First-principles data

[r2SCAN] O vacancy near the interface of SiO₂ on Si-strained Si₀.₇₅Ge₀.₂₅(001), 2.0 Å into the amorphous SiO2 from interface 1, total charge 0, reaction: Si-Si + H2 → Si-H + H-Si (remark: one path at one site in one model; may include a change elsewhere in the stack; the reactants have a lower arrangement; only H's modes are counted; not checked against measurements): zero-point correction to the forward barrier (with hydrogen) = -0.020 eV, zero-point correction to the forward barrier (with deuterium) = -0.014 eV, zero-point correction to the reverse barrier (with hydrogen) = -0.105 eV, zero-point correction to the reverse barrier (with deuterium) = -0.074 eV, zero-point correction to the reaction energy (with hydrogen) = 0.084 eV, zero-point correction to the reaction energy (with deuterium) = 0.060 eV
[r2SCAN] threefold-coordinated Si with two O and one Si neighbours and an unpaired dangling bond, near the SiO₂/Si(110) interface, 1.4 Å into the amorphous SiO2 from interface 1, total charge 0, reaction: Si• + HF → Si-F + H (remark: one path at one site in one model; the released atom ends up bonded, not free; more than one step, with one saddle converged; only H's modes are counted, with one too many at the saddle; not checked against measurements): zero-point correction to the forward barrier (with hydrogen) = -0.009 eV, zero-point correction to the forward barrier (with deuterium) = -0.007 eV, zero-point correction to the reverse barrier (with hydrogen) = 0.143 eV, zero-point correction to the reverse barrier (with deuterium) = 0.101 eV, zero-point correction to the reaction energy (with hydrogen) = -0.152 eV, zero-point correction to the reaction energy (with deuterium) = -0.107 eV
[r2SCAN] regular Si-O bond near the interface of monoclinic HfO2(001) on amorphous SiO2, 0.6 Å into the amorphous SiO2 from interface 1, total charge 0, reaction: Si-O + H2 → Si-H + H-O (remark: one path at one site in one model; the bonds that change differ from those named; may include a change elsewhere in the stack; more than one step, with one saddle converged; only H's modes are counted, with one too many at the saddle; not checked against measurements): zero-point correction to the forward barrier (with hydrogen) = 0.222 eV, zero-point correction to the forward barrier (with deuterium) = 0.157 eV, zero-point correction to the reverse barrier (with hydrogen) = -0.021 eV, zero-point correction to the reverse barrier (with deuterium) = -0.015 eV, zero-point correction to the reaction energy (with hydrogen) = 0.244 eV, zero-point correction to the reaction energy (with deuterium) = 0.172 eV
[r2SCAN] dangling bond on a silicon atom with two Si and one O nearest neighbors, in the vicinity of the HfO₂/Si(001) interface, 0.6 Å into the Si from interface 2, the lower (001) face of Si against HfO2, total charge 0, reaction: Si• + H2 → Si-H + H (remark: one path at one site in one model; the released atom ends up bonded, not free; only H's modes are counted; the same calculation in HSE06 missed its lab check): zero-point correction to the forward barrier (with hydrogen) = -0.174 eV, zero-point correction to the forward barrier (with deuterium) = -0.123 eV, zero-point correction to the reverse barrier (with hydrogen) = -0.140 eV, zero-point correction to the reverse barrier (with deuterium) = -0.099 eV, zero-point correction to the reaction energy (with hydrogen) = -0.034 eV, zero-point correction to the reaction energy (with deuterium) = -0.024 eV
[r2SCAN] oxygen vacancy near the Al₂O₃/Si(001) interface, 0.2 Å into the amorphous Al2O3 from interface 1, the upper (001) face of Si against Al2O3, total charge +1, reaction: H in the O vacancy → the vacancy + H on a nearby anion (remark: one path at one site in one model; more than one step, with one saddle converged; only H's modes are counted; not checked against measurements): zero-point correction to the forward barrier (with hydrogen) = -0.099 eV, zero-point correction to the forward barrier (with deuterium) = -0.070 eV, zero-point correction to the reverse barrier (with hydrogen) = -0.202 eV, zero-point correction to the reverse barrier (with deuterium) = -0.143 eV, zero-point correction to the reaction energy (with hydrogen) = 0.102 eV, zero-point correction to the reaction energy (with deuterium) = 0.072 eV
[r2SCAN] Si2=N• dangling bond near the Si₃N₄/Si(001) interface, 0.1 Å into the Si from interface 2, total charge 0, reaction: N• + H2 → N-H + H (remark: one path at one site in one model; the released atom ends up bonded, not free; only H's modes are counted, with one too many at the saddle; not checked against measurements): zero-point correction to the forward barrier (with hydrogen) = -0.005 eV, zero-point correction to the forward barrier (with deuterium) = -0.004 eV, zero-point correction to the reverse barrier (with hydrogen) = -0.128 eV, zero-point correction to the reverse barrier (with deuterium) = -0.091 eV, zero-point correction to the reaction energy (with hydrogen) = 0.123 eV, zero-point correction to the reaction energy (with deuterium) = 0.087 eV
[r2SCAN] a regular O atom near the interface of amorphous Al2O3 on amorphous InGa3Zn2O8, 0.8 Å into the amorphous InGa3Zn2O8 from interface 2, total charge +1, reaction: O-H → H on another O, sought towards the channel's middle (remark: one path at one site in one model; an end point may not be fully relaxed; a higher saddle may be missing; the path dips below its start; the reactants have a lower arrangement; only H's modes are counted; not checked against measurements): zero-point correction to the forward barrier (with hydrogen) = -0.001 eV, zero-point correction to the forward barrier (with deuterium) = -0.001 eV, zero-point correction to the reverse barrier (with hydrogen) = -0.036 eV, zero-point correction to the reverse barrier (with deuterium) = -0.026 eV, zero-point correction to the reaction energy (with hydrogen) = 0.035 eV, zero-point correction to the reaction energy (with deuterium) = 0.025 eV
[r2SCAN] Si2=N• dangling bond near the Si₄O₅N₂/Si(001) interface, 4.6 Å into the amorphous Si4O5N2 from interface 2, total charge +1, reaction: N-H + H on an anion → bare N + H2 (remark: one path at one site in one model; only H's modes are counted; not checked against measurements): zero-point correction to the forward barrier (with hydrogen) = -0.325 eV, zero-point correction to the forward barrier (with deuterium) = -0.230 eV, zero-point correction to the reverse barrier (with hydrogen) = -0.038 eV, zero-point correction to the reverse barrier (with deuterium) = -0.027 eV, zero-point correction to the reaction energy (with hydrogen) = -0.287 eV, zero-point correction to the reaction energy (with deuterium) = -0.203 eV
[r2SCAN] Si dangling bond with mixed back-bonding (two C, one N) near nitrided-SiO₂-covered 4H-SiC(112̄0), 0.6 Å into the 4H-SiC from interface 1, total charge 0, reaction: Si-H + HF → Si-F + H2 (remark: one path at one site in one model; the products have a lower arrangement; only H's modes are counted; not checked against measurements): zero-point correction to the forward barrier (with hydrogen) = -0.131 eV, zero-point correction to the forward barrier (with deuterium) = -0.093 eV, zero-point correction to the reverse barrier (with hydrogen) = -0.050 eV, zero-point correction to the reverse barrier (with deuterium) = -0.035 eV, zero-point correction to the reaction energy (with hydrogen) = -0.081 eV, zero-point correction to the reaction energy (with deuterium) = -0.057 eV
[r2SCAN] O vacancy near the interface of La-doped HfO2/SiO2 on Si(001), 1.8 Å into the amorphous HfO2 from interface 2, the first interface of SiO2 with HfO2, total charge +1, reaction: H in the O vacancy → the vacancy + H on a nearby anion (remark: one path at one site in one model; the products have a lower arrangement; only H's modes are counted; not checked against measurements): zero-point correction to the forward barrier (with hydrogen) = 0.009 eV, zero-point correction to the forward barrier (with deuterium) = 0.006 eV, zero-point correction to the reverse barrier (with hydrogen) = -0.086 eV, zero-point correction to the reverse barrier (with deuterium) = -0.061 eV, zero-point correction to the reaction energy (with hydrogen) = 0.094 eV, zero-point correction to the reaction energy (with deuterium) = 0.067 eV
[r2SCAN] regular Al-O bond near the interface of Al2O3 on Al0.25Ga0.75N(0001), 1.6 Å into the amorphous Al2O3 from interface 1, the Ga face, (0001), of Al0.25Ga0.75N against Al2O3, total charge 0, reaction: Al-O + H2 → Al-H + H-O (remark: one path at one site in one model; the end is hardly a minimum; only H's modes are counted, with one too many at the saddle; not checked against measurements): zero-point correction to the forward barrier (with hydrogen) = -0.016 eV, zero-point correction to the forward barrier (with deuterium) = -0.012 eV, zero-point correction to the reverse barrier (with hydrogen) = -0.030 eV, zero-point correction to the reverse barrier (with deuterium) = -0.021 eV, zero-point correction to the reaction energy (with hydrogen) = 0.014 eV, zero-point correction to the reaction energy (with deuterium) = 0.010 eV
[r2SCAN] near-interface N dangling bond with three Ga back bonds for Si₃N₄ on polar-oriented GaN, 0.8 Å into the GaN from interface 2, the N face, (000-1), of GaN against Si3N4, total charge +1, reaction: N-H + H on an anion → bare N + H2 (remark: one path at one site in one model; only H's modes are counted; not checked against measurements): zero-point correction to the forward barrier (with hydrogen) = -0.326 eV, zero-point correction to the forward barrier (with deuterium) = -0.230 eV, zero-point correction to the reverse barrier (with hydrogen) = -0.091 eV, zero-point correction to the reverse barrier (with deuterium) = -0.064 eV, zero-point correction to the reaction energy (with hydrogen) = -0.235 eV, zero-point correction to the reaction energy (with deuterium) = -0.166 eV
[r2SCAN] O vacancy in the vicinity of the a-InGa₃Zn₂O₈/a-HfO₂ interface, 2.0 Å into the amorphous HfO2 from interface 1, total charge +1, reaction: H in the O vacancy → the vacancy + H on a nearby anion (remark: one path at one site in one model; may include a change elsewhere in the stack; the products have a lower arrangement; only H's modes are counted; not checked against measurements): zero-point correction to the forward barrier (with hydrogen) = -0.066 eV, zero-point correction to the forward barrier (with deuterium) = -0.047 eV, zero-point correction to the reverse barrier (with hydrogen) = -0.150 eV, zero-point correction to the reverse barrier (with deuterium) = -0.106 eV, zero-point correction to the reaction energy (with hydrogen) = 0.084 eV, zero-point correction to the reaction energy (with deuterium) = 0.059 eV
[r2SCAN+rVV10] a regular B-N bond near the interface of h-BN on monolayer WSe2, 1.9 Å into the h-BN from interface 1, total charge 0, reaction: among the atoms of B-N + H2, a step that breaks H-H and forms B-H and N-H (remark: one path at one site in one model; a more direct path may be much lower; may include a change elsewhere in the stack; only H's modes are counted; not checked against measurements): zero-point correction to the forward barrier (with hydrogen) = 0.014 eV, zero-point correction to the forward barrier (with deuterium) = 0.010 eV, zero-point correction to the reverse barrier (with hydrogen) = -0.155 eV, zero-point correction to the reverse barrier (with deuterium) = -0.110 eV, zero-point correction to the reaction energy (with hydrogen) = 0.169 eV, zero-point correction to the reaction energy (with deuterium) = 0.120 eV
[r2SCAN] an O vacancy near the interface of amorphous Al2O3 on amorphous InGaZn4O7, 5.1 Å into the amorphous Al2O3 from interface 2, total charge +2, reaction: H in the O vacancy + H on a nearby anion → the vacancy + H2 (remark: one path at one site in one model; may include a change elsewhere in the stack; only H's modes are counted; not checked against measurements): zero-point correction to the forward barrier (with hydrogen) = -0.134 eV, zero-point correction to the forward barrier (with deuterium) = -0.095 eV, zero-point correction to the reverse barrier (with hydrogen) = -0.002 eV, zero-point correction to the reverse barrier (with deuterium) = -0.002 eV, zero-point correction to the reaction energy (with hydrogen) = -0.132 eV, zero-point correction to the reaction energy (with deuterium) = -0.093 eV
[r2SCAN] oxygen vacancy (V_O) close to the interface between amorphous SiO₂ and amorphous InGaZnO₄ (model 2), 2.1 Å into the amorphous InGaZnO4 from interface 2, total charge +2, reaction: H in the O vacancy + H on a nearby anion → the vacancy + H2 (remark: one path at one site in one model; only H's modes are counted; not checked against measurements): zero-point correction to the forward barrier (with hydrogen) = -0.089 eV, zero-point correction to the forward barrier (with deuterium) = -0.063 eV, zero-point correction to the reverse barrier (with hydrogen) = -0.026 eV, zero-point correction to the reverse barrier (with deuterium) = -0.018 eV, zero-point correction to the reaction energy (with hydrogen) = -0.063 eV, zero-point correction to the reaction energy (with deuterium) = -0.044 eV